gaseous BH2(CF3)⁺, doublet, cation of: (trifluoromethyl)borane by ωB97X-D3(BJ) => Hirshfeld charge on the B atom 0.44 e, Hirshfeld charge on each H atom 0.05 e, Hirshfeld charge on the trifluoromethyl ligand 0.46 e, Hirshfeld spin population on the B atom 0.29, Hirshfeld spin population on each H atom 0.04, Hirshfeld spin population on the trifluoromethyl ligand 0.64
gaseous Fe(CO)4(SMe2), name: tetracarbonyl(dimethyl sulfide)iron by ωB97X-D3(BJ) => Hirshfeld charge on the Fe atom -0.11 e, least positive Hirshfeld charge on one carbonyl ligand -0.08 e, most positive Hirshfeld charge on one carbonyl ligand 0.01 e, Hirshfeld charge on the dimethyl sulfide ligand 0.31 e
1T-HfS2, Na_i, each chemical potential set to the energy per atom of the pure element by rev-vdW-DF2 with HSE06 band edges (remark: a lower state may be missing; not checked against measurements) => formation energy with Fermi level in mid gap -1.76 eV, most stable charge with Fermi level in mid gap 1 e
gas-phase dissociative ionization e⁻ + AlMe → Al⁺ + CH3 + 2 e⁻ by CCSD(T)//ωB97X-D3(BJ) (remark: not checked against measurements) => thermochemical threshold energy at 0 K 9.01 eV
SiCH3 adsorbate on the silicon-terminated (112) face of tetragonal-phase MoSi2 by RPBE//rev-vdW-DF2 (remark: the same calculation in rev-vdW-DF2 missed its lab check; the surface itself rearranges) => formation energy (against CH4(g), SiH4(g) and H2(g)) 0.34 eV
2H-MoS2 (P63/mmc) with Re on 12.5% of the Mo sites (2.3×10²¹ cm⁻³), bulk layered crystal, periodic array of neutral dopants, at the undoped r2SCAN+rVV10 lattice, no spin-orbit coupling by HSE06 on r2SCAN+rVV10 geometries (remark: not checked against measurements) => number of free electrons per dopant 1, calculated band gap of the undoped host 1.489 eV
perovskite polymorph of PbTiO3, unstressed P4mm cell, pseudocubic setting a ≤ b ≤ c, monodomain, constant strain, 0 K by LDA (remark: the same calculation in r2SCAN+rVV10 missed its lab check; functionals give different forms of the perovskite cell; the cell is polar, so this may be a frozen ferroelectric's response) => permittivity between fields of ±1 MV/cm (along b) 165, polarization induced by 1 MV/cm (along b) 14.53 μC/cm², energy density stored at 1 MV/cm (along b) 7.08 J/cm³
elementary step TiCl4* + AlCl3* → AlCl4* + TiCl3* on Al-terminated Al3Ti(110) by r2SCAN+rVV10//rev-vdW-DF2 (remark: the same calculation in rev-vdW-DF2 missed its lab check; the program warned about an electronic state; close to its periodic image, so may depend on the cell's size; only an estimate, as no saddle converged) => activation barrier from the separately adsorbed reactants 1.22 eV
GaAl7N8 (Cm), In on Al's site, an ordered alloy, on the 2a site with 4 N neighbours at a mean 1.90 Å by HSE06 => only stable charge 0.00 e
gas-phase dissociation SnCp⁻ (rearranged) → Sn⁻ + Cp by ωB97M-V//ωB97X-D3(BJ) (remark: not checked against measurements) => dissociation energy at 0 K 2.01 eV
gas-phase insertion reaction of SiCl2 with MoOCl3 giving MoO(SiCl3)Cl2 by r2SCAN-D4//ωB97X-D3(BJ) (remark: the same calculation in ωB97M-V missed its lab check on transition metals' reaction enthalpies) => reaction enthalpy at 298 K -178.2 kJ/mol
gas-phase dissociation GeCl3(dmp) → GeCl2(dmp) + Cl, dmp: 3-dimethylaminopropyl by r2SCAN-D4//ωB97X-D3(BJ) (remark: not checked against measurements) => bond dissociation energy at 0 K 3.63 eV
gaseous Si(OH)(OEt), name: ethoxo(hydroxo)silicon by binary-encounter-Bethe (BEB) theory on Hartree-Fock orbitals with an ωB97M-V threshold (remark: not checked against measurements) => peak total electron-impact ionization cross section 11.3 Å², electron energy at the peak of the ionization cross section 80 eV
non-crystalline Y2O3, reaction Y-O + H2O → Y-OH + H-O of one molecule with one Y-O bond, at one 2.18 Å bond picked as typical, with the attacked Y bonded to 6 O, and the leaving O to 5 Y at angles of 85°, 103°, 118° and 150° to the bond by rev-vdW-DF2 on r2SCAN+rVV10 geometries (remark: the same calculation in r2SCAN+rVV10 missed its lab check on reaction energies; a learned potential made the glass; other bonds change too; the search is unsure in glasses with a metal; the molecule falls apart with no barrier; the attacked bond doesn't fully break) => reaction energy (from the free gas and the empty glass, negative if favourable) -1.19 eV
gas-phase reaction Zr(GeH3)Cl3 → ZrCl3 + GeH3 by a collision-limit estimate on ωB97M(2)//PBE0-D3(BJ) (remark: not checked against measurements) => log10 of an upper bound on the high-pressure rate constant in s⁻¹ (200 °C) -7.0, log10 of an upper bound on the high-pressure rate constant in s⁻¹ (300 °C) -2.6, log10 of an upper bound on the high-pressure rate constant in s⁻¹ (400 °C) 0.4
fcc Cu(100) with 7.8 H atoms per nm², deposited at random and annealed, mean of 2 samples, 102 Å² surface cell by r2SCAN (remark: the samples are probably one ordered structure) => mean Cu-H bond length between added atoms and the substrate 1.86 Å